HSE06 hybrid DFT gives the Na interstitial (Na(i)) in Al7ScN8 (Cm) (ordered alloy) (remark: this charge state isn't settled) a distance from the Na atom to its nearest neighbour, N (charge -1) of 2.15 Å.